First-principles data

We ran r2SCAN-D4//ωB97X-D3(BJ) on gaseous CrO(OH)⁻ (quintet, anion of: hydroxooxochromium) and found that its ΔE_elec(triplet − quintet) is 0.46 eV.
When gaseous MoSCl⁻ (quintet, anion of: chlorosulfidomolybdenum) is calculated with ωB97M-V//ωB97X-D3(BJ), the ΔE_elec(triplet − quintet) is 0.16 eV.